## SiHCl adsorbed on Co/Si-terminated CoSi(100) precovered with 13.7 Si per nm², 1.17 nm² cell
rev-vdW-DF2 results
minimum Si-Si bond length between adsorbate and surface: 2.37 Å
adsorbate Si–H bond length: 1.50 Å
adsorbate Si–Cl bond length: 2.10 Å

## SiH₃ on PtSi(011) (axes b < a < c), Si termination, precovered with 15.8 Si per nm², 1.58 nm² cell
rev-vdW-DF2 results
remark: the surface itself rearranges; the layer rearranges into a lower form than its reference; the search may have missed a lower arrangement of the layer
minimum Si-Si bond length between adsorbate and surface: 2.35 Å
adsorbate Si–H bond length: 1.49 Å

## SiHI₂* on Si-terminated tetragonal WSi₂(112) with Cl* preadsorbed at 8.0 nm⁻², 1.24 nm² cell
rev-vdW-DF2 results
remark: the surface itself rearranges; the layer rearranges into a lower form than its reference; the layer has a lower arrangement that the search missed; may include a further rebuilding of the surface
minimum Si-Si bond length between adsorbate and surface: 2.43 Å
largest I-Si bond length inside the adsorbate: 2.48 Å
adsorbate Si–H bond length: 1.49 Å

## SiH₃SiH₂/Si-terminated Mo₃Si(110) with an O precoverage of 5.9 nm⁻², 1.35 nm² cell
rev-vdW-DF2 results
remark: the layer rearranges into a higher form than its reference, and a lower one may exist; an adsorbate has partly split
minimum Si-Si bond length between adsorbate and surface: 2.32 Å
minimum bond length from adsorbed-species silicon to surface molybdenum: 2.49 Å
minimum bond length from adsorbed-species hydrogen to surface molybdenum: 1.82 Å
largest Si-H bond length inside the adsorbate: 1.74 Å
silicon–silicon bond length in the adsorbate: 2.67 Å

## SiH₃SiH₂ on NiSi(111) (Ni/Si termination) precovered by 1-dimethylamino-2-propoxide at 1.9 per nm², 1.54 nm² cell, dmap: 1-dimethylamino-2-propoxide
rev-vdW-DF2 results
remark: the layer has a lower arrangement that the search missed
minimum Si-Si bond length between adsorbate and surface: 2.37 Å
largest Si-H bond length inside the adsorbate: 1.51 Å
silicon–silicon bond length in the adsorbate: 2.36 Å

## SiH₃/Si-terminated NiSi₂(111) with an Cl precoverage of 8.7 nm⁻², 1.15 nm² cell
rev-vdW-DF2 results
remark: the surface itself rearranges; the layer rearranges into a higher form than its reference, and a lower one may exist; an adsorbed state may be short-lived
minimum Si-Si bond length between adsorbate and surface: 2.38 Å
adsorbate Si–H bond length: 1.49 Å

## SiCl/Si-terminated NbSi₂(101̄2) with an N precoverage of 3.9 nm⁻², 1.53 nm² cell
rev-vdW-DF2 results
remark: the surface itself rearranges; the layer has a lower arrangement that the search missed; the search may have missed a lower arrangement of the layer
minimum Si-Si bond length between adsorbate and surface: 2.45 Å
minimum bond length from adsorbed-species silicon to surface niobium: 2.56 Å
adsorbate Si–Cl bond length: 2.07 Å